Simulation summary

compound  space group  lab value  theory  result
AgTeO3  #146  -  DFT-r2SCAN  density 6.49 g/cm³; cohesive energy 3.43 eV/atom
Ti2Au2AgNaO6  #5  -  DFT-r2SCAN  density 7.70 g/cm³; energy above competing phases 7 meV/atom; cohesive energy 5.08 eV/atom
Al2Ga2Rh2Mn  #99  -  DFT-r2SCAN  density 7.21 g/cm³; energy above competing phases 141 meV/atom; cohesive energy 4.46 eV/atom; states at Fermi level 0.30 per eV per atom
CuPt  #227  CuPt (rhombohedral mineral, R-3m): density = 15.63 g/cm³ (calculated from X-ray cell)  DFT-r2SCAN  density 15.71 g/cm³; energy above competing phases 19 meV/atom; cohesive energy 4.95 eV/atom; states at Fermi level 0.55 per eV per atom
Al4Cu4TeS7  #6  -  SCAN  density 3.86 g/cm³
TaK3Te4  #31  -  r2SCAN+rVV10  density 4.17 g/cm³; energy above competing phases 25 meV/atom; cohesive energy 3.56 eV/atom
WZr3Sc4N8  #166  -  DFT-PBEsol  density 6.99 g/cm³; energy above competing phases 39 meV/atom; states at Fermi level 0.28 per eV per atom
Pd4Y4Lu3  #139  -  DFT-r2SCAN  density 8.31 g/cm³; energy above competing phases 52 meV/atom; cohesive energy 4.82 eV/atom; states at Fermi level 0.67 per eV per atom
HgRaTe2  #140  -  r2SCAN+rVV10  density 7.07 g/cm³; energy above competing phases 32 meV/atom; cohesive energy 2.92 eV/atom
Y3O2  #164  -  DFT-r2SCAN  density 4.32 g/cm³; energy above competing phases 163 meV/atom; cohesive energy 6.03 eV/atom; states at Fermi level 0.31 per eV per atom
Pb2Nb2C  #164  -  DFT-r2SCAN  density 9.86 g/cm³; cohesive energy 5.47 eV/atom; states at Fermi level 0.527 per eV per atom
Zr15Lu16PO55N  #6  -  DFT-r2SCAN  density 6.19 g/cm³; energy above competing phases 137 meV/atom; cohesive energy 7.23 eV/atom
VLiO3  #14  VLiO3 (monoclinic, C2/c): density = 3.0005 g/cm³  r2SCAN+U  density 2.98 g/cm³; energy above competing phases -3 meV/atom
SnHf2SiO8  #121  -  DFT-r2SCAN  density 8.31 g/cm³; cohesive energy 6.62 eV/atom
Ca2GeS4  Pnma  density = 2.58 g/cm³ (orthorhombic)  DFT-r2SCAN  density 2.63 g/cm³; energy above competing phases -30 meV/atom; cohesive energy 4.43 eV/atom
Cd2SnSe4  I-4  -  r2SCAN+rVV10  density 5.55 g/cm³; energy above competing phases 13 meV/atom; cohesive energy 3.01 eV/atom